Simulation summary

Compound; Symmetry; Case; Functional; Remark; Result; lab value
Bi1 Pb1 Sb1 Si1; R3m, No. 160; -; LDA; -; "density of states within about 0.2 eV of the Fermi level 0.335 states/eV per atom; mean Fermi velocity 9.775 10⁵ m/s; shear modulus (Hill average) 14.91 GPa; Young's modulus (Hill average) 40.28 GPa; elastic constant C11 74.51 GPa; elastic constant C12 26.97 GPa"; -
W4S3Se5; Cm; -1.5% biaxial strain in the (100) plane; GFN1-xTB (tight binding); doubtful; mean electron mass 0.53 electron masses; -
Cu4Zn; P-6m2; +3.6% shear strain between [0001] and [11-20]; PET-OMAD-S (machine-learned potential); -; "energy relative to the unstrained cell 2.134 meV/atom; shear stress 1.622 GPa"; -
TiVSi4; F222; -2.4% biaxial strain in the (100) plane; GGA-PBE; -; "lattice constant a 4.733 Å; lattice constant b 7.931 Å; lattice constant c 8.258 Å; density 4.524 g/cm³; mean distance to the nearest neighbour 2.463 Å; shortest distance from Ti to its first shell of neighbours 2.474 Å"; -
NaMgF3; Cmcm; -; GGA-PBEsol; -; "lowest optical phonon at the zone centre (negative if imaginary) 103.7 cm⁻¹; mean electronic relative permittivity 1.977; long-wavelength refractive index (mean over directions) 1.406"; NaMgF3 (neighborite, Pnma): refractive index 1.364 (at 589 nm, mean, nearly isotropic)
ordered Sn0.5Ge0.5Te; P4/mmm, No. 123; +2% biaxial (100) strain at constant perpendicular cell length; GGA-PBEsol; -; computed band gap 0.00 eV; -
ordered Nb0.5Ta0.5Ge; P4/mmm, No. 123; -; PET-MAD-S 1.6 (machine-learned potential); -; lowest optical phonon at the zone centre (negative if imaginary) -67.86 cm⁻¹; -
C1 Ge1 S4; I-4, No. 82; lattice fixed to that of GeSiS4; GGA-PBEsol; -; "lowest optical phonon at the zone centre (negative if imaginary) 96.91 cm⁻¹; mean electronic relative permittivity 6.493; long-wavelength refractive index (mean over directions) 2.548"; -
Pt1 S4 W1; -; 2D slab; GGA-PBE; -; density of states within about 0.2 eV of the Fermi level 0.484 states/eV per atom; -
F6 In1 Y1; P4/mmm, No. 123; biaxially strained by -0.75% in the (110) plane; GGA-PBEsol; -; volume 18.9 Å³ per atom; -
Cs2PbSiO4; P-3m1; -; MACE-MPA-0 (machine-learned potential); without LO-TO splitting; top optical phonon 442 cm⁻¹; -
Ba2 O6 Ta1 Zr1; P4/mmm, No. 123; pressurized to 2.5 GPa; PBE+rVV10L; -; volume 14.2 Å³ per atom; -
Hf3V2S2Se8; P3m1; +2.4% uniaxial strain along [1-100]; PBE+D3(BJ); -; volume 21.8 Å³ per atom; -
C1 N3 Sc4; Pm-3m, No. 221; -; PET-MAD-S 1.6 (machine-learned potential); -; energy of formation -1.74 eV per atom; -
In2TeSe; -; sheet, -1% uniaxial strain in its plane, at right angles to a shortest lattice vector; LDA; doubtful; electron affinity 4.29 eV; -
Ni6 Ta1 W1; P-6m2, No. 187; -; EAM (force field); -; volume 11.8 Å³ per atom; -